According to DFT-PBEsol, In3GaAsSb3 (space group R3m) (-1.6% biaxial strain in the (10-10) plane) has a theoretical E_g of 0.0 eV.